Simulation summary

Crystal; Space group; System; Functional; Remark; Result
CsTbO2; P63/mmc; -; HSE06; 4f levels left out; computed bandgap 4.21 eV
SrAuO2; C2/m, #12; -; r²SCAN; -; net spin moment 0.00 Bohr magnetons per atom
V2Au3N; P-3m1, #164; -; PBEsol; -; "phonon-limited resistivity along the most conductive direction at 300 K 8.90 uOhm cm; resistivity anisotropy ρ_max/ρ_min 2.46; phonon contribution to the electrical resistivity at 77 K (Ziman formula) 1.40 uOhm cm; phonon-limited TCR at 300 K 0.400 % per K; electron mean free time in the Drude model at 300 K 17.3 fs; Drude plasma frequency ωp from PBEsol 5.05 eV"
ScTaB4; Immm, #71; -; r²SCAN; -; "mass per unit volume 7.96 g/cc; signed distance to the hull of all other phases (positive above) -23 meV atom⁻¹; atomization energy per atom 7.05 eV per atom; electronic density of states at the Fermi level N(EF) 0.11 per eV per atom"
CaMgZn4Al4Ge4; P-3m1, #164; -; r²SCAN; -; 300 K resistivity of 8-nm-wide square nanowires calculated with the r²SCAN functional 29.5 uOhm cm
WMoO6; R3, #146; -; r²SCAN; -; bulk modulus B0 36 GPa
Ni3ZnN; P63/mmc; -; r²SCAN; -; formation energy per atom -0.09 eV per atom
LiInO2; Pna2_1, #33; -; r²SCAN; -; mean atomic volume 12.7 Å^3/atom
Ra2Pb; Fm-3m, #225; -; HSE06; -; computed bandgap 0.00 eV
Zr3SnO8; P1, #1; -; HSE06; -; "computed direct band gap 5.19 eV; mass per unit volume 6.12 g/cc; signed distance to the hull of all other phases (positive above) 36 meV atom⁻¹"
Be4SiO3N2; I-4m2, #119; -; HSE06; -; "computed direct band gap 6.05 eV; mass per unit volume 3.14 g/cc; signed distance to the hull of all other phases (positive above) 34 meV atom⁻¹"
BiInS3; Pnma; (001) surface; r²SCAN; -; ionization energy 6.17 eV
MgHfTe2Br2; P-3m1, #164; -; r2SCAN+D4; -; formation energy per atom -1.35 eV per atom
Li2HgSiTe4; I-42m, #121; -; r2SCAN+rVV10; -; mean atomic volume 29.9 Å^3/atom
Sr2CaOs9Pt3Sb36; P-3, #147; temperature: 300; Boltzmann equation in r2SCAN; -; mean relative phonon linewidth at 300 K (r2SCAN) 3.0 %
FeSbO4; Pbcn, #60; -; Boltzmann equation in r2SCAN+U; -; "proportion of κ_lat due to intermode phonon tunnelling at 300 K (Boltzmann transport, r²SCAN+U) 5.38 %; average frequency-normalised phonon broadening at 300 K from r2SCAN+U Boltzmann transport calculations 1.56 %"